Simulation summary

When an orthorhombic Pd2Al(001) slab in Pnma (t_film = 3.9 Å) is calculated with r2SCAN+rVV10, the theoretical bandgap energy is 0.00 eV. Experiment gives bulk Ca2Sn (PbCl2 type, Pnma) a band gap of 0.9 eV. We ran DFT-PBEsol on a cubic dicalcium stannide(311) slab in Fm-3m (t_film = 11.3 Å) and found that its theoretical bandgap energy is 0.00 eV. We ran hybrid DFT (HSE06) on tetragonal BeCN2 in I-4m2 and found that its theoretical bandgap energy is 5.07 eV. When a tetragonal La4Ag3Cu(110) slab in P4/mmm (t_film = 13.1 Å) is calculated with HSE03, the theoretical bandgap energy is 0.00 eV.